- Cs₂ThCl₆ in P3̄m1: r2SCAN+rVV10 number of electrons in occupied 5p states per Cs atom 6.0, centroid of the occupied Cs 5p PDOS (E_VBM = 0) -5.71 eV, number of electrons in occupied 6d states per Th atom 2.1, number of electrons in occupied 5f states per Th atom 0.6, centroid of the occupied Th 5f PDOS (E_VBM = 0) -0.68 eV, number of electrons in occupied 3p states per Cl atom 5.5
- CoRh₂InB in P4/mmm: r2SCAN meta-GGA imaginary part of the dielectric constant due to interband transitions at 0.5 eV 26, imaginary part of the dielectric constant due to interband transitions at 0.75 eV 30, imaginary part of the dielectric constant due to interband transitions at 1 eV 27, imaginary part of the dielectric constant due to interband transitions at 1.25 eV 27, imaginary part of the dielectric constant due to interband transitions at 1.5 eV 30, imaginary part of the dielectric constant due to interband transitions at 2 eV 27
- CuAgAuZn₂ in Cmcm: r2SCAN meta-GGA worst-axis ρ_0λ 12.3 ×10⁻¹⁶ Ω m²
- NaNiPaTe₃ in P2₁/m: r2SCAN+rVV10 average volume per atom 28.6 A^3/atom
- PbC₁₂N₄H₁₀Cl₂ in P1̄: HSE06 hybrid DFT calculated energy band gap 2.81 eV
- ScHf₂Rh₄Zn in R3̄m: r2SCAN meta-GGA 400–700 nm absorption cross section per volume of a sphere in water in the small-particle limit 15 μm²/μm³, 700–1350 nm absorption cross section per volume of a sphere in water in the small-particle limit 7.5 μm²/μm³
- Na₃CePu₂Se₆ in C2/m: r2SCAN+rVV10 number of electrons in occupied 5d states per Ce atom 1.8, number of electrons in occupied 4f states per Ce atom 1.2, centroid of the occupied Ce 4f PDOS (E_VBM = 0) -0.23 eV, number of electrons in occupied 6d states per Pu atom 2.0, number of electrons in occupied 5f states per Pu atom 5.3, centroid of the occupied Pu 5f PDOS (E_VBM = 0) -1.12 eV
- face-centered cubic Pb: r2SCAN meta-GGA stiffness coefficient c11 51.2 GPa, stiffness coefficient c12 40.6 GPa, stiffness coefficient c44 16.9 GPa; vs experiment: C11 = 46.6 GPa (single crystal, 293 K, ultrasonic), C12 = 39.2 GPa (fcc), C44 = 14 GPa (fcc, single crystal)
- SrNi₂Ti₂O₇ in Fmm2: r2SCAN+U shifted to the HSE06 gap refractive index n_a at 589 nm 2.28, index of refraction along b at a wavelength of 589 nm 2.22, c-axis refractive index at 589 nm 2.22
- La2GdSbO7 in Imma: r2SCAN meta-GGA energy above the hull (EAH) 4 meV atom⁻¹, E_coh per atom 6.27 eV per atom, D_calc 6.80 g/cm³, DFT+SOC formation energy -3.151 eV per atom
- Ba2CuAmO6 in I4/mmm: r2SCAN meta-GGA average electron effective mass 7.80 m₀
- Na2MnInS4 in P2/m: r2SCAN meta-GGA site-projected magnetic moment of Mn 3.87 μ_B
- CaNi6Sn6 in Immm, 119Sn Mössbauer spectrum: r2SCAN meta-GGA ⟨δ⟩ relative to CaSnO₃ or SnO₂ 1.75 mm/s
- YInSe₂ in R3m: HSE06 hybrid DFT calculated direct band gap 2.31 eV, calculated band gap with SOC 0.97 eV
- LiAcSi in P6₃/mmc: r2SCAN meta-GGA worst-axis ρ_0λ 134 ×10⁻¹⁶ Ω m²
- Cu2MgSe2 in P21: r2SCAN shifted to the HSE06 gap index of refraction at 589 nm along a principal axis tilted 33° from a 2.58, index of refraction along b at a wavelength of 589 nm 2.72, principal index of refraction at λ = 589 nm with vibration direction 37° from c 2.90
- C₆HF₃N₄ in P2₁2₁2₁: r2SCAN+rVV10 H–N nearest-neighbor distance 1.03 angstrom, C–N nearest-neighbor distance 1.15 angstrom, C–F nearest-neighbor distance 1.33 angstrom
- TiVIrAl in F-43m: r2SCAN meta-GGA site-projected magnetic moment of Ti 0.18 μ_B, site-projected magnetic moment of V 2.28 μ_B, site-projected magnetic moment of Ir 0.07 μ_B
- Ti₂GaAl₅ in Pbam: r2SCAN meta-GGA Ti 3d PDOS at E_F (states/eV/Ti atom) 1.29, Ga 4s PDOS at E_F (states/eV/Ga atom) 0.064, Ga 4p PDOS at E_F (states/eV/Ga atom) 0.19, Al 3p PDOS at E_F (states/eV/Al atom) 0.17
- Y₂Ag₅F₁₂ in C2/m: r2SCAN meta-GGA number of electrons in occupied 4d states per Ag atom 9.8, centroid of the occupied Ag 4d PDOS (E_VBM = 0) -1.49 eV, number of electrons in occupied 4d states per Y atom 0.9, centroid of the occupied Y 4d PDOS (E_VBM = 0) -4.88 eV, number of electrons in occupied 2p states per F atom 5.6, centroid of the occupied F 2p PDOS (E_VBM = 0) -3.98 eV
- HfBr3 in P63/mcm: HSE06 hybrid DFT calculated energy band gap 0.00 eV
- Y₄MgCr₃O₁₂ in P1̄: r2SCAN+U magnetic ordering (Curie) temperature 47 K, mean-field ordering temperature 75 K, Curie–Weiss θ -58 K, magnon bandwidth 16 meV, spin-wave stiffness constant D 130 meV Å², exchange stiffness coefficient 0.48 pJ/m
- TmCoGe in Pnma: r2SCAN meta-GGA average Tm Bader charge 1.54 e, average Co Bader charge -0.53 e, average Ge Bader charge -1.01 e
- Mg₁₄CoNi in Amm2: r2SCAN meta-GGA Co 3d PDOS at E_F (states/eV/Co atom) 0.45, Ni 3d PDOS at E_F (states/eV/Ni atom) 0.36
- Na₂LaYS₄ in P2/m: r2SCAN meta-GGA number of electrons in occupied 5d states per La atom 1.8, number of electrons in occupied 4f states per La atom 0.2, centroid of the occupied La 4f PDOS (E_VBM = 0) -0.74 eV, number of electrons in occupied 4d states per Y atom 1.7, number of electrons in occupied 3p states per S atom 4.9, centroid of the occupied S 3p PDOS (E_VBM = 0) -1.25 eV
- VMnFe2 in F-43m: r2SCAN meta-GGA average volume per atom 12.3 A^3/atom
- ZrCo₄Al in F4̄3m: r2SCAN meta-GGA average volume per atom 13.0 A^3/atom
- K₃YbSi₂O₇ in P6₃/mcm: r2SCAN meta-GGA Si–O nearest-neighbor distance 1.62 angstrom, Yb–O nearest-neighbor distance 2.21 angstrom, K–O nearest-neighbor distance 2.73 angstrom
- Rb2BeGeCl6 in R3m: r2SCAN+rVV10 electron effective mass in the ab plane 0.60 m₀, electron effective mass along c 0.52 m₀
- MnBPO₄(OH)₂ in P3₂21: r2SCAN+U H–O nearest-neighbor distance 0.97 angstrom, B–O nearest-neighbor distance 1.45 angstrom, P–O nearest-neighbor distance 1.52 angstrom, Mn–O nearest-neighbor distance 2.15 angstrom
- MgNb₄Se₈ in C2/m: r2SCAN meta-GGA E_f -1.05 eV per atom
- BaAg2SiSe2S2 in C2: r2SCAN+rVV10 stiffness coefficient c11 59.9 GPa, stiffness coefficient c12 38.1 GPa, stiffness coefficient c13 24.3 GPa, stiffness coefficient c22 103 GPa, stiffness coefficient c23 46.1 GPa, stiffness coefficient c33 62.5 GPa